Computed values

| compound | symmetry | system | method | remark | result |
|---|---|---|---|---|---|
| monoclinic HfO2 | - | P on the Hf site, in its lowest form at each charge | DFT (r2SCAN) | not checked against measurements | V_rel (q = +1, EF = VBM) 3.8 Å3; relaxation volume in charge state +1 with the Fermi level at the conduction band minimum 4.7 Å3; slope of defect formation energy vs. (001) biaxial tensile strain, charge state +1, Fermi level at VBM 33 meV/%; rate of change of formation energy with axial tensile strain, stress applied along [100] only, charge +1, electron chemical potential at the valence band maximum -42 meV/% |
| 4H-SiC | P63mc | interstitial As, in the lowest form on its migration path | hybrid DFT (HSE06) | not checked against measurements | V_rel (q = +3, EF = VBM) 26.2 Å3; relaxation volume in charge state +3 with the Fermi level at the conduction band minimum 27.3 Å3 |
| α-GaN | - | defect pair of As on the N site and As on the N site, in its lowest form at each charge | hybrid DFT (HSE06) | not checked against measurements | relaxation volume of the defect with charge 0 34.6 Å3; dE_f/dε for biaxial strain in the (001) plane, tension positive, q = 0 -624 meV/%; minimum ∂E_form/∂ε over orientations, uniaxial tension along [100] with lateral relaxation, charge state 0 -216 meV/%; rate of change of the formation energy with uniaxial-stress tensile strain along [100], q = 0, highest value over orientations -204 meV/% |